Calculated properties

vdW-DF-C09 predicts that Au substituting for V in tetragonal LaVO4 (space group I41/amd) (1 in 6) has a total magnetic moment per cell of 2 Bohr magnetons and a maximum spin magnetic moment on a single atom of 0.445 Bohr magnetons.
DFT-HSE06 gives a neutral S vacancy (site 6 of 7) in MgZn7S7Te (space group P1) (32-atom cell, from the pure elements) a ΔEf of 3.96 eV.
DFT-PBEsol gives neutral Li at an interstitial site (Li_i) in Engel's salt (KMgH9C2O10) (supercell of 46 atoms) a total magnetic moment per cell of 1 Bohr magnetons and a maximum spin magnetic moment on a single atom of 0.248 Bohr magnetons.
r2SCAN+SOC predicts that Sn2RhCa(001) (space group Cmcm, orthorhombic) (3.7 Å thick film) has an average DOS within approximately ±0.2 eV of the Fermi level of 1.043 states/eV per atom.
DFT-PBEsol gives ZrCs2Cl4Br2 (space group C2/m, monoclinic) a wavenumber of the lowest-lying optical phonon at the Brillouin zone centre (negative if imaginary) of 33.20 1/cm.
HSE03 predicts that Se incorporated on the P sublattice (Se_P) in La6AsP2Te3 (space group P-1, triclinic) (1 in every 8 substituted) has an average DOS within approximately ±0.4 eV of the Fermi level of 0.367 states/eV per atom.
DFT (LDA) gives ReNaKRbO4 (space group I-4, tetragonal) an electron effective mass of 1.57 m0.
DFT (LDA) predicts that a free-standing 2D crystal of SnGeSe4 (space group P2/m, monoclinic) (2-layer slab) has a valence band maximum below the vacuum level of 5.77 eV.